Calculated properties

compound	space group	system	method	remark	result
δ-GaSe	P63mc	2D slab, 2 layers	LDA	-	hole effective mass mh* harmonically averaged over directions 1.995 m_0
orthorhombic ordered Sn0.5Si0.25Ge0.25O2	Pmmm	-	PBEsol	-	hole effective mass mh* harmonically averaged over directions 1.669 m_0; Hill shear modulus 105.3 GPa; Young's modulus E in the Hill approximation 271.8 GPa; highest Γ-point phonon frequency of the simulation cell 859.6 1/cm; Poisson's ratio (Voigt–Reuss–Hill average) 0.290; speed of sound (longitudinal, polycrystalline) 7.623 km s⁻¹
Al3PAs2	Cm	-	r2SCAN	-	hole effective mass mh* harmonically averaged over directions 0.344 m_0
InSbGaAl2As5	Cm	-	PW91	-	hole effective mass mh* harmonically averaged over directions 0.437 m_0
InGaBP3	P3m1	-	PBEsol	doubtful: the gap is so narrow that the bands may be inverted	hole effective mass mh* harmonically averaged over directions 0.190 m_0
monoclinic ordered Mg0.125Cd0.125Zn0.75O	Cm	-	LDA	-	hole effective mass mh* harmonically averaged over directions 0.431 m_0
Bi4Sb4SeS5Te6	Pm	-	PBE+D3(BJ)	-	hole effective mass mh* harmonically averaged over directions 0.226 m_0; Bi2Sb2S3Te3–Bi2Sb2Se3Te3 mixing energy (R3m endmembers as reference) 2.956 meV atom⁻¹
AlInN2	R3m	-	rev-vdW-DF2	-	hole effective mass mh* harmonically averaged over directions 0.352 m_0
In3GaSe4	Pm	sheet, 2 layers	optB88-vdW	-	hole effective mass mh* harmonically averaged over directions 2.010 m_0
cubic ordered Sn0.75Si0.25C	P-43m	-	LAK	-	hole effective mass mh* harmonically averaged over directions 0.539 m_0; SnC–SiC mixing energy (F-43m endmembers as reference) 88.37 meV atom⁻¹
triclinic ordered MgSi0.75Ge0.25N2	P1	-	PBE+D3	-	hole effective mass mh* harmonically averaged over directions 1.513 m_0
Al4BSbAs4	Imm2	-	PBEsol	-	hole effective mass mh* harmonically averaged over directions 0.217 m_0; Al4BSb5–Al4BAs5 mixing energy (Imm2 endmembers as reference) -26.62 meV atom⁻¹
r-BN	R3m	sheet, 4 layers	LDA (VWN)	-	hole effective mass mh* harmonically averaged over directions 1.093 m_0
Sn4Ge8SeS3Te8	P3m1	-	RPBE	-	hole effective mass mh* harmonically averaged over directions 0.148 m_0
monoclinic ordered ScSbSe1.5Te1.5	Pm	-	revTPSS	-	hole effective mass mh* harmonically averaged over directions 0.675 m_0
monoclinic Bi2ScSbS3Te3	Cm	-	PBE+D3(BJ)	-	hole effective mass mh* harmonically averaged over directions 0.238 m_0; Bi2Sb2S3Te3–Bi2Sc2S3Te3 mixing energy (Cm endmembers as reference) -15.60 meV atom⁻¹